r²SCAN on r²SCAN+rVV10 geometries predicts that a C atom (bonded to 2 H, C and Si) of intact adsorbed Si(nPr)(OMe)3 on dehydrated a-SiO2 (strained, exposed Si sites, 1.4 free OH nm⁻²) (θ = 0.69 nm⁻²) (remark: one small patch, and a learned potential made the glass; the surface is metastable, as it has a lower form) has an initial-state Bader charge of C (no core hole) of -0.62 e, an atoms-in-molecules (AIM) charge on C with the core vacancy present and its charge counted of -1.36 e and a Bader electrons gained by the adsorbate upon core-hole creation (overestimates the charge transfer) of 0.10.
r²SCAN predicts that a Li_In center in cubic In2O3 (In site (6 × O, 2.13–2.23 Å), q = 0) (remark: such values missed their lab check) has an average initial-state O 1s core-level shift (CLS, binding-energy scale) from pristine bulk for 2 atoms in the shell 2.1 Å from the defect center, lower in value of the shell's 2 environments of -0.43 eV, an average initial-state O 1s core-level shift (CLS, binding-energy scale) from pristine bulk for 2 atoms in the shell 2.1 Å from the defect center, higher in value of the shell's 2 environments of 1.61 eV, an O 1s binding-energy shift from the defect-free crystal in the initial-state approximation (average of 2 atoms 2.2 Å from the defect center) of -0.77 eV, an O 1s binding-energy shift from the defect-free crystal in the initial-state approximation (average of 2 atoms 3.7 Å from the defect center) of -0.18 eV and an O 1s binding-energy shift from the defect-free crystal in the initial-state approximation (average of 2 atoms 4.2 Å from the defect center) of 0.37 eV.
r²SCAN gives the 14 O atoms (those within 4 Å of the defect) at an O vacancy (charge +2; the missing O was bonded to 1 Ga and 3 Zn; nearest metals Ga at 2.1 Å, Zn at 2.2 Å, Zn at 2.2 Å, Zn at 2.2 Å and Ga at 3.0 Å) in a-Ga-Zn-O (cation ratio Ga:Zn = 1:1) (remark: not checked against measurements; a learned potential made the glass; includes a lasting rearrangement of the glass; without the cell's charged background, about 0.2 eV higher per unit of positive charge) a mean initial-state chemical shift in O 1s binding energy with respect to the same sites in the defect-free host of 0.15 eV.
r²SCAN predicts that a Zn atom (bonded to 4 O; to 5 O without the defect; 2.47 Å from the defect) at an O vacancy (charge 0; the missing O was bonded to 2 In and 2 Zn; nearest metals In at 2.1 Å, In at 2.1 Å, Zn at 2.5 Å, Zn at 2.6 Å and Ga at 3.7 Å) in amorphous InGaZnO4 with a low mass density of 5.24 g cm⁻³ (remark: not checked against measurements; a learned potential made the glass; includes a lasting rearrangement of the glass; with the core hole its sign may differ) has an initial-state Zn 1s core-level binding energy shift relative to the Zn average in the defect-free film of 0.28 eV and an initial-state Zn 1s core-level binding energy shift relative to the same atom in the defect-free structure of -0.15 eV.